Computed values

Q: What does G0W0@r2SCAN + r2SCAN relaxation energies give for Si on O's site in monoclinic HfO2 (P21/c) (on the 4e site with 3 Hf + 1 O neighbours at a mean 2.19 Å) (remark: an unsure finite-size correction; the host's gap may be too narrow; not converged with the cell's size; not checked against measurements)?
A: The transition level above valence band (+6/+4) is 2.67 eV and the transition level above valence band (+4/+2) is 3.48 eV.